{"compound": "CCHCHC(C)CC on Ir(211)", "method": "rev-vdW-DF2", "net Bader charge on the adsorbate [e]": -1.00, "work function change on adsorption (one adsorbate per 1.09 nm²) [eV]": -0.49, "highest harmonic wavenumber of the adsorbate [cm-1]": 3086}
{"compound": "CoCp2 adsorbed on α-cristobalite SiO2(101) with 4.9 Si-CH3 per nm²", "system": "0.61 intact molecules per nm²", "method": "r2SCAN+rVV10", "net Bader charge on the adsorbate [e]": 0.02, "vacuum level shift on adsorption [eV]": -0.03, "magnitude of the adsorbate's Hirshfeld spin moment [μB]": 0.99}